First-principles data

* BuSH adsorbed on bare Ir(111), coverage 0.98 per nm², intact: rev-vdW-DF2 shortest bond from adsorbate S to surface Ir 2.34 Å